r2SCAN+rVV10 run on (111)-oriented CoSi2 with a bare surface ending in the atomic planes Si, Co, Si, surface Si atom (bonded to 3 Co and 2 Si, and to Cl of the adsorbate; level with the adsorbate-free surface's top heavy atom) beside reacted SOCl2 (split into OS (on Co and Si) and 2 × Cl (on Co and Si)), adsorbed at an areal density of 0.91/nm² (remark: other products may be lower) finished: shortest Si–Co bond = 2.22 Å, longest Si–Co bond length = 2.35 Å, lower end of the Si–Si bond-length range = 2.58 Å, length of the longest silicon–silicon bond = 2.62 Å, surface–adsorbate Si–Cl bond length = 2.18 Å